Computed values

Compound; Symmetry; Case; Method; Remark; Result
hexagonal La2O3; P-3m1; N on O's site next to Zr on La's site, in its lowest form at each charge; DFT-HSE06; "its two charges lie on unlike sites or axes; not checked against measurements"; "transition level above the valence band top at a hydrostatic volume change of -1.5% (0/-2) 4.953 eV; transition level above the valence band top at a hydrostatic volume change of +1.5% (0/-2) 4.902 eV; transition level above the valence band top at -2% biaxial strain in the (001) plane (0/-2) 4.993 eV; transition level above the valence band top at -1% strain under uniaxial stress along [100] in the most favourable orientation (0/-2) 4.889 eV; transition level above the valence band top at +1% strain under uniaxial stress along [100] in the most favourable orientation (0/-2) 4.869 eV"
rhombohedral LaAlO3; -; Hf_Al–Ca_La complex, in its lowest form at each charge; DFT-HSE06; "rough, as the host's stress is far from linear; the supercell may bias an open shell's anisotropy; depends on the cell's size; not checked against measurements"; "transition level above the valence band top at a hydrostatic volume change of -1.5% (+1/0) 0.192 eV; transition level above the valence band top at a hydrostatic volume change of +1.5% (+1/0) 0.231 eV; transition level above the valence band top at -1% strain under uniaxial stress along [100] in the most favourable orientation (+1/0) 0.087 eV"
zinc-blende GaP; F-43m; Pt on Ga's site, in its lowest form at each charge; DFT-HSE06; "the spin is unsure; not checked against measurements"; "transition level above the valence band top at a hydrostatic volume change of -1.5% (0/-1) 0.901 eV; transition level above the valence band top at a hydrostatic volume change of +1.5% (0/-1) 0.931 eV; transition level above the valence band top at -2% biaxial strain in the (001) plane in the most favourable orientation (0/-1) 0.647 eV; transition level above the valence band top at +2% biaxial strain in the (001) plane in the most favourable orientation (0/-1) 0.506 eV; transition level above the valence band top at -1% strain under uniaxial stress along [110] in the most favourable orientation (0/-1) 0.807 eV; transition level above the valence band top at +1% strain under uniaxial stress along [110] in the most favourable orientation (0/-1) 0.814 eV"
beta-Si3N4; P63/m; Mg_Si–Hf_Si complex, in its lowest form at each charge; DFT-HSE06; "the supercell may bias an open shell's anisotropy; not checked against measurements"; "transition level above the valence band top at a hydrostatic volume change of -1.5% (-1/-2) 1.592 eV; transition level above the valence band top at a hydrostatic volume change of +1.5% (-1/-2) 1.533 eV; transition level above the valence band top at -2% biaxial strain in the (001) plane (-1/-2) 1.482 eV; transition level above the valence band top at +2% biaxial strain in the (001) plane (-1/-2) 1.652 eV; transition level above the valence band top at -1% strain under uniaxial stress along [100] in the most favourable orientation (-1/-2) 1.581 eV; transition level above the valence band top at +1% strain under uniaxial stress along [100] in the most favourable orientation (-1/-2) 1.621 eV"
wurtzite GaN; P63mc; Cd on Ga's site next to Sn on Ga's site, in its lowest form at each charge; DFT-HSE06; not checked against measurements; "transition level above the valence band top at a hydrostatic volume change of -1.5% (+1/0) 0.098 eV; transition level above the valence band top at a hydrostatic volume change of +1.5% (+1/0) 0.122 eV; transition level above the valence band top at +2% biaxial strain in the (001) plane (+1/0) 0.148 eV; transition level above the valence band top at -1% strain under uniaxial stress along [100] in the most favourable orientation (+1/0) 0.041 eV; transition level above the valence band top at +1% strain under uniaxial stress along [100] in the most favourable orientation (+1/0) 0.106 eV"
monoclinic HfO2; P21/c; Ca on Hf's site next to Nb on Hf's site, in its lowest form at each charge; DFT-HSE06; "the pair may not be bound; the supercell may bias an open shell's anisotropy; not checked against measurements"; "transition level above the valence band top at a hydrostatic volume change of -1.5% (-2/-3) 5.149 eV; transition level above the valence band top at a hydrostatic volume change of +1.5% (-2/-3) 4.960 eV; transition level above the valence band top at -2% biaxial strain in the (001) plane (-2/-3) 5.245 eV; transition level above the valence band top at +2% biaxial strain in the (001) plane (-2/-3) 4.880 eV; transition level above the valence band top at -1% strain under uniaxial stress along [100] (-2/-3) 5.104 eV; transition level above the valence band top at +1% strain under uniaxial stress along [100] (-2/-3) 4.988 eV"
alpha-quartz SiO2; P3221; Zr_Si–B_Si complex, in its lowest form at each charge; DFT-HSE06; "the supercell may bias an open shell's anisotropy; not checked against measurements"; "transition level above the valence band top at a hydrostatic volume change of -1.5% (0/-1) 2.052 eV; transition level above the valence band top at a hydrostatic volume change of +1.5% (0/-1) 2.036 eV; transition level above the valence band top at -2% biaxial strain in the (001) plane (0/-1) 2.107 eV; transition level above the valence band top at -1% strain under uniaxial stress along [100] in the most favourable orientation (0/-1) 2.056 eV; transition level above the valence band top at +1% strain under uniaxial stress along [100] in the most favourable orientation (0/-1) 2.013 eV"
4H-SiC; P63mc; O on C's site next to Si on C's site, in its lowest form at each charge; DFT-HSE06; "its two charges lie on unlike sites or axes; not checked against measurements"; "transition level above the valence band top at a hydrostatic volume change of -1.5% (+2/0) 1.594 eV; transition level above the valence band top at a hydrostatic volume change of +1.5% (+2/0) 1.553 eV; transition level above the valence band top at -2% biaxial strain in the (001) plane (+2/0) 1.454 eV; transition level above the valence band top at +2% biaxial strain in the (001) plane (+2/0) 1.542 eV; transition level above the valence band top at -1% strain under uniaxial stress along [100] in the most favourable orientation (+2/0) 1.435 eV; transition level above the valence band top at +1% strain under uniaxial stress along [100] in the most favourable orientation (+2/0) 1.518 eV"
wurtzite AlN; P63mc; N_i–Ga_Al complex, in its lowest form at each charge; DFT-HSE06; not checked against measurements; "transition level above the valence band top at a hydrostatic volume change of -1.5% (+3/+2) 0.177 eV; transition level above the valence band top at a hydrostatic volume change of +1.5% (+3/+2) 0.266 eV; transition level above the valence band top at -2% biaxial strain in the (001) plane (+3/+2) 0.166 eV; transition level above the valence band top at +2% biaxial strain in the (001) plane (+3/+2) 0.286 eV; transition level above the valence band top at -1% strain under uniaxial stress along [100] in the most favourable orientation (+3/+2) 0.215 eV; transition level above the valence band top at +1% strain under uniaxial stress along [100] in the most favourable orientation (+3/+2) 0.230 eV"
α-Al2O3; R-3c; interstitial Ir, in its lowest form at each charge; DFT-HSE06; "the supercell may bias an open shell's anisotropy; not checked against measurements"; "transition level above the valence band top at a hydrostatic volume change of -1.5% (+2/+1) 4.578 eV; transition level above the valence band top at a hydrostatic volume change of +1.5% (+2/+1) 4.523 eV; transition level above the valence band top at -2% biaxial strain in the (001) plane (+2/+1) 4.565 eV; transition level above the valence band top at +2% biaxial strain in the (001) plane (+2/+1) 4.283 eV; transition level above the valence band top at -1% strain under uniaxial stress along [100] in the most favourable orientation (+2/+1) 4.549 eV; transition level above the valence band top at +1% strain under uniaxial stress along [100] in the most favourable orientation (+2/+1) 4.495 eV"
zincblende InP; -; Sn_In–O_P complex, in its lowest form at each charge; DFT-HSE06; the pair may not be bound; "transition level above the valence band top at a hydrostatic volume change of -1.5% (+2/0) 0.453 eV; transition level above the valence band top at a hydrostatic volume change of +1.5% (+2/0) 0.511 eV; transition level above the valence band top at -2% biaxial strain in the (001) plane in the most favourable orientation (+2/0) 0.370 eV; transition level above the valence band top at +2% biaxial strain in the (001) plane in the most favourable orientation (+2/0) 0.403 eV; transition level above the valence band top at -1% strain under uniaxial stress along [110] in the most favourable orientation (+2/0) 0.414 eV; transition level above the valence band top at +1% strain under uniaxial stress along [110] in the most favourable orientation (+2/0) 0.454 eV"
ZB GaAs; -; Si_As–Cu_Ga complex, in its lowest form at each charge; DFT-HSE06; the pair may not be bound; "transition level above the valence band top at a hydrostatic volume change of -1.5% (-1/-2) 0.751 eV; transition level above the valence band top at a hydrostatic volume change of +1.5% (-1/-2) 0.720 eV; transition level above the valence band top at -2% biaxial strain in the (001) plane in the most favourable orientation (-1/-2) 0.722 eV; transition level above the valence band top at +2% biaxial strain in the (001) plane in the most favourable orientation (-1/-2) 0.608 eV; transition level above the valence band top at -1% strain under uniaxial stress along [110] in the most favourable orientation (-1/-2) 0.714 eV; transition level above the valence band top at +1% strain under uniaxial stress along [110] in the most favourable orientation (-1/-2) 0.716 eV"